LaAcBiI5 (C2/m) by r²SCAN+rVV10 -> D_calc 6.29 g/cm³, energy above the lowest-energy combination of other phases 36 meV atom⁻¹, atomisation energy per atom 3.82 eV per atom
BiAuSeCl2 (Cmcm) by r²SCAN+D3 -> D_calc 7.22 g/cm³, energy above the lowest-energy combination of other phases 74 meV atom⁻¹
YCo4P3 (P4/mmm) by r²SCAN -> D_calc 6.80 g/cm³, energy above the lowest-energy combination of other phases 45 meV atom⁻¹, atomisation energy per atom 4.92 eV per atom, total DOS at the Fermi energy 0.63 per eV per atom
LiNbN2 (R-3m) by r²SCAN+rVV10 -> D_calc 4.95 g/cm³, energy above the lowest-energy combination of other phases 118 meV atom⁻¹, atomisation energy per atom 5.55 eV per atom
TiTa₂Os₂ (R3̄m, rhombohedral) by PBE -> D_calc 16.41 g/cm³, atomisation energy per atom 8.12 eV per atom, total DOS at the Fermi energy 0.34 per eV per atom
Na2GeN2 (Pbcn), no spin by r²SCAN+rVV10 -> D_calc 3.62 g/cm³, atomisation energy per atom 3.49 eV per atom
BeB₂ (F4̄3m, cubic) by PBE -> D_calc 2.54 g/cm³, atomisation energy per atom 5.43 eV per atom; vs experiment: BeB2 (hexagonal, P6/mmm): density 2.42 g/cm³ (theoretical density)
CoTi₄Te₄ (I4/m, tetragonal) by PBEsol -> D_calc 6.94 g/cm³, total DOS at the Fermi energy 0.80 per eV per atom
K₂Ti₃O₇ (P2₁/m, monoclinic) by r²SCAN+rVV10 -> D_calc 3.50 g/cm³, energy above the lowest-energy combination of other phases -7 meV atom⁻¹, atomisation energy per atom 6.14 eV per atom
γ-Fe2SiO4 (Fd-3m) by r²SCAN+U -> D_calc 4.81 g/cm³, energy above the lowest-energy combination of other phases 16 meV atom⁻¹; vs experiment: density 4.848 g/cm³ (spinel, from X-ray cell)
MnNi3CuGa (C2) by r²SCAN -> D_calc 8.64 g/cm³, energy above the lowest-energy combination of other phases 115 meV atom⁻¹, atomisation energy per atom 4.15 eV per atom, total DOS at the Fermi energy 0.66 per eV per atom
RbLa(CO₃)₂ (Pmc2₁, orthorhombic) by PBE -> D_calc 3.78 g/cm³, energy above the lowest-energy combination of other phases 15 meV atom⁻¹, atomisation energy per atom 6.09 eV per atom
CuFeF₄ (C2/m, monoclinic) by r²SCAN+U -> D_calc 4.57 g/cm³
Ca₂YAlO₅ (Ima2, orthorhombic) by r²SCAN -> D_calc 4.24 g/cm³, energy above the lowest-energy combination of other phases 47 meV atom⁻¹, atomisation energy per atom 6.30 eV per atom
Cu₂SiO₄ (I4₁/a, tetragonal) by BEEF-vdW -> D_calc 4.38 g/cm³
CaNiO₃ (C2/m, monoclinic) by r²SCAN+U -> D_calc 4.44 g/cm³
Be₂ScAlO₅ (Cc, monoclinic) by PBE -> D_calc 3.42 g/cm³, energy above the lowest-energy combination of other phases 133 meV atom⁻¹, atomisation energy per atom 6.31 eV per atom
CsHgGaF6 (Pmmm) by r²SCAN+rVV10 -> D_calc 4.89 g/cm³, energy above the lowest-energy combination of other phases 90 meV atom⁻¹, atomisation energy per atom 3.62 eV per atom
Mn₂VOF₅ (Pmn2₁, orthorhombic) by r²SCAN+U -> D_calc 4.02 g/cm³, energy above the lowest-energy combination of other phases 52 meV atom⁻¹
Mg(HSO₄)₂·2H₂O (P1̄, triclinic) by r²SCAN+D3 -> D_calc 2.28 g/cm³, energy above the lowest-energy combination of other phases 19 meV atom⁻¹
ZnCrO₄ (Cmcm, orthorhombic) by PBE -> D_calc 3.99 g/cm³, energy above the lowest-energy combination of other phases -12 meV atom⁻¹, atomisation energy per atom 4.61 eV per atom
Na₂ZnSnS₄ (I4̄, tetragonal) by r²SCAN+rVV10 -> D_calc 3.11 g/cm³, energy above the lowest-energy combination of other phases 48 meV atom⁻¹, atomisation energy per atom 3.45 eV per atom
K₂MgFeF₆ (P4/mmm, tetragonal) by r²SCAN+U -> D_calc 3.40 g/cm³, energy above the lowest-energy combination of other phases 4 meV atom⁻¹
BeSiP₂ (Pna2₁, orthorhombic) by r²SCAN -> D_calc 2.46 g/cm³, energy above the lowest-energy combination of other phases 13 meV atom⁻¹, atomisation energy per atom 4.25 eV per atom
Cs₂TeO₃ (P6₃, hexagonal) by PBE -> D_calc 4.34 g/cm³, atomisation energy per atom 3.66 eV per atom
ThTi₂N₄ (R3̄m, rhombohedral) by r²SCAN -> D_calc 6.76 g/cm³, energy above the lowest-energy combination of other phases 77 meV atom⁻¹, atomisation energy per atom 6.60 eV per atom
Rb2In4O7 (P-31m) by r²SCAN -> D_calc 6.05 g/cm³, energy above the lowest-energy combination of other phases 13 meV atom⁻¹, atomisation energy per atom 4.15 eV per atom; vs experiment: density 6.13 g/cm³ (calculated from X-ray cell)
RbTl₂I₃ (Fmmm, orthorhombic) by PBE -> D_calc 3.28 g/cm³, energy above the lowest-energy combination of other phases 47 meV atom⁻¹, atomisation energy per atom 2.37 eV per atom
NaRuO₃ (Cmcm, orthorhombic) by r²SCAN -> D_calc 5.19 g/cm³, energy above the lowest-energy combination of other phases 41 meV atom⁻¹, atomisation energy per atom 4.55 eV per atom
Mn₂VO₄ (Cm, monoclinic) by r²SCAN+U -> D_calc 4.76 g/cm³
CsN₃ (C2/m, monoclinic) by r²SCAN -> D_calc 3.41 g/cm³, energy above the lowest-energy combination of other phases 12 meV atom⁻¹, atomisation energy per atom 3.94 eV per atom; vs experiment: CsN3 (I4/mcm): density 3.5 g/cm³ (approximate)
HgAu₂S₄ (P1̄, triclinic) by r²SCAN+rVV10 -> D_calc 7.60 g/cm³, energy above the lowest-energy combination of other phases 99 meV atom⁻¹, atomisation energy per atom 2.97 eV per atom